DFT results

- Co4YLu (F-43m, no. 216), uniaxial strain ε = -2% along [110]: PBE density of states within about 0.2 eV of the Fermi level 1.104 states/eV per atom, spin polarisation near the Fermi level -65.98 %, largest spin moment on one atom 1.156 μB, energy relative to the unstrained cell 1.784 meV/atom, uniaxial stress, positive in tension -1.850 GPa
- ScGa3 (Pm-3m), on the lattice of LuGa3: PBE density of states within about 0.2 eV of the Fermi level 0.438 states/eV per atom, mean Fermi velocity 6.846 10⁵ m/s, Drude plasma energy (mean over directions) 6.855 eV, resistivity times mean free path, ρλ (mean over directions) 8.950 10⁻¹⁶ Ω m²
- ordered Ta3Ge0.5Si0.5 (Pm-3, no. 200), biaxial ε∥ = +1%, (001) plane: PBEsol density of states within about 0.2 eV of the Fermi level 1.044 states/eV per atom, energy relative to the unstrained cell 3.885 meV/atom, mean in-plane stress, positive in tension 3.800 GPa
- ordered Ga2S1.5Te1.5 (C2/m, no. 12), at a pressure of 3 GPa: PBE+D3(BJ) density of states within about 0.2 eV of the Fermi level 0.235 states/eV per atom
- HgCdSTe (P4/mmm, no. 123), keeping the GeHgSTe lattice: r²SCAN density of states within about 0.2 eV of the Fermi level 0.192 states/eV per atom
- NiRuTa2Si2 (R-3m, no. 166): LDA (remark: doubtful) density of states within about 0.2 eV of the Fermi level 0.254 states/eV per atom
- ordered Sn0.125Ge0.25Si0.625 (P3m1, no. 156): PBEsol+SOC density of states within about 0.2 eV of the Fermi level 0.119 states/eV per atom
- Ni6PtFe (Pmm2, no. 25), +2% biaxial (010) strain at constant perpendicular cell length: PBEsol density of states within about 0.2 eV of the Fermi level 1.315 states/eV per atom, spin polarisation near the Fermi level -70.92 %, largest spin moment on one atom 2.920 μB, mean in-plane stress, positive in tension 9.357 GPa
- TaWCo6 (Fm-3m): PBEsol (remark: doubtful: the average over energy may be far from the value at the Fermi level itself, and can even change the other way) density of states within about 0.2 eV of the Fermi level 0.913 states/eV per atom
- Mo3Ta (P4/mmm, no. 123), keeping the WMo3 lattice: PW91 density of states within about 0.2 eV of the Fermi level 0.490 states/eV per atom
- TiN (Fm-3m, no. 225), keeping the HfN lattice: PBE density of states within about 0.2 eV of the Fermi level 0.574 states/eV per atom, mean Fermi velocity 5.546 10⁵ m/s
- C15 HfV2 (Fd-3m): r²SCAN density of states within about 0.2 eV of the Fermi level 2.422 states/eV per atom
- MoTaSe3Te, 2D form, +2% in-plane biaxial strain: LDA density of states within about 0.2 eV of the Fermi level 0.576 states/eV per atom, energy relative to the unstrained cell 7.773 meV/atom, mean in-plane stress, positive in tension 2.195 N/m
- WP (P-6m2, no. 187), biaxial ε∥ = +3%, (0001) plane: WC density of states within about 0.2 eV of the Fermi level 0.470 states/eV per atom, mean Fermi velocity 5.835 10⁵ m/s, energy relative to the unstrained cell 29.68 meV/atom, mean in-plane stress, positive in tension 10.89 GPa
- Nb6InPb (Pm-3): PBE density of states within about 0.2 eV of the Fermi level 1.467 states/eV per atom
- hcp Au, biaxial ε∥ = -1.6%, (11-20) plane: PBE density of states within about 0.2 eV of the Fermi level 0.317 states/eV per atom, mean Fermi velocity 12.09 10⁵ m/s, mean in-plane stress, positive in tension -1.449 GPa
- Sn5CuNi4 (P4/m, no. 83): LDA density of states within about 0.2 eV of the Fermi level 0.519 states/eV per atom
- tetragonal HfH2: PBE density of states within about 0.2 eV of the Fermi level 0.181 states/eV per atom, mean Fermi velocity 4.768 10⁵ m/s, Drude plasma energy (mean over directions) 3.945 eV, Drude plasma energy (in the basal plane) 3.904 eV, Drude plasma energy (along c) 4.026 eV, resistivity times mean free path, ρλ (mean over directions) 18.95 10⁻¹⁶ Ω m²
- NiPt2CoSi4 (Pm, no. 6), biaxial ε∥ = +1%, (001) plane: PBEsol density of states within about 0.2 eV of the Fermi level 0.259 states/eV per atom, energy relative to the unstrained cell 2.768 meV/atom, mean in-plane stress, positive in tension 3.266 GPa
- hcp Nb (P63/mmc, no. 194): optB88-vdW density of states within about 0.2 eV of the Fermi level 1.421 states/eV per atom, mean Fermi velocity 4.706 10⁵ m/s
- FeNiS4 (P2/m): PBE density of states within about 0.2 eV of the Fermi level 0.556 states/eV per atom
- AlNb2C MAX phase, at a pressure of 12 GPa: r²SCAN density of states within about 0.2 eV of the Fermi level 0.329 states/eV per atom
- Cr3Ge (Pm-3n): PBE density of states within about 0.2 eV of the Fermi level 0.784 states/eV per atom
- AlHf (P-6m2, no. 187), keeping the TiAl lattice: PBEsol density of states within about 0.2 eV of the Fermi level 0.951 states/eV per atom, mean Fermi velocity 4.149 10⁵ m/s
- MnP-type NiSi: WC density of states within about 0.2 eV of the Fermi level 0.259 states/eV per atom
- Al2Mg (Fd-3m, no. 227): PBEsol density of states within about 0.2 eV of the Fermi level 0.347 states/eV per atom
- SnZnLu6C2 (P4/mmm, no. 123): PBEsol density of states within about 0.2 eV of the Fermi level 0.375 states/eV per atom
- WVS2Se2 (P-6m2), on the lattice of WMoS2Se2: PBE+D3(BJ) density of states within about 0.2 eV of the Fermi level 0.227 states/eV per atom, spin polarisation near the Fermi level -5.88 %, largest spin moment on one atom 0.809 μB
- ordered Si0.5Sn0.5 (I-4m2, no. 119), at a pressure of 3 GPa: PBEsol density of states within about 0.2 eV of the Fermi level 0.385 states/eV per atom, mean Fermi velocity 12.81 10⁵ m/s
- 3R-NbS2: PBE+rVV10L density of states within about 0.2 eV of the Fermi level 0.875 states/eV per atom, mean Fermi velocity 2.334 10⁵ m/s
- MoTiTe4 (P-6m2, no. 187): PBE density of states within about 0.2 eV of the Fermi level 0.316 states/eV per atom
- NbTiHf2Si4 (Pmmm, no. 47): PBEsol density of states within about 0.2 eV of the Fermi level 0.557 states/eV per atom